DFT results

crystal	space group	case	theory	result
Al1 Cu2 Ni1	No. 216	-	PBEsol	wavenumber of the lowest-lying optical phonon at the Brillouin zone centre (negative if imaginary) 174.5 cm⁻¹
Rb2HfBr4I2	C2/m	+2.4% uniaxial strain along [010]	r²SCAN	wavenumber of the lowest-lying optical phonon at the Brillouin zone centre (negative if imaginary) 17.02 cm⁻¹; mean electronic dielectric constant ε$_∞$ 3.282; isotropically averaged refractive index n(λ → ∞) 1.812
Al1 Lu1 Mg1 O4	No. 74	+2% uniaxial strain along [010], other dimensions held	PBEsol	wavenumber of the lowest-lying optical phonon at the Brillouin zone centre (negative if imaginary) 72.72 cm⁻¹; mean electronic dielectric constant ε$_∞$ 3.643; isotropically averaged refractive index n(λ → ∞) 1.909
Au1 In2 Ir1 Mg4	No. 187	-	MACE-MPA-0 (machine-learned potential)	wavenumber of the lowest-lying optical phonon at the Brillouin zone centre (negative if imaginary) 29.67 cm⁻¹
infinite-layer CaCuO$_2$	-	+1% biaxial strain in the (100) plane	HSE06	wavenumber of the lowest-lying optical phonon at the Brillouin zone centre (negative if imaginary) 147.6 cm⁻¹
KB3S5	P1	+2.4% uniaxial strain along [010], other dimensions held	r²SCAN	wavenumber of the lowest-lying optical phonon at the Brillouin zone centre (negative if imaginary) 67.44 cm⁻¹
B1 Ca3 N3	No. 123	-	HSE06	wavenumber of the lowest-lying optical phonon at the Brillouin zone centre (negative if imaginary) 109.6 cm⁻¹
cubic indium germanate	-	-	HSE06	wavenumber of the lowest-lying optical phonon at the Brillouin zone centre (negative if imaginary) 42.67 cm⁻¹
Ag3 Nb1 Se4	No. 215	-	PBEsol	wavenumber of the lowest-lying optical phonon at the Brillouin zone centre (negative if imaginary) 43.85 cm⁻¹; mean electronic dielectric constant ε$_∞$ 6.109; mean phonon thermal conductivity κ$_{ph}$ at a temperature of 300 K 2.750 W/mK; directionally averaged lattice thermal conductivity at 300 K without isotope scattering 2.767 W/mK; isotropically averaged refractive index n(λ → ∞) 2.472; optical birefringence (extraordinary minus ordinary) 0.000
Nb7Pt	P4/mmm	-	rev-vdW-DF2	wavenumber of the lowest-lying optical phonon at the Brillouin zone centre (negative if imaginary) 104.6 cm⁻¹
Ga2 Ru1	No. 70	at 1.5 GPa	HSE06	wavenumber of the lowest-lying optical phonon at the Brillouin zone centre (negative if imaginary) 78.69 cm⁻¹
In4PN2Sb	P-4m2	-	MACE-MPA-0 (machine-learned potential)	wavenumber of the lowest-lying optical phonon at the Brillouin zone centre (negative if imaginary) 34.02 cm⁻¹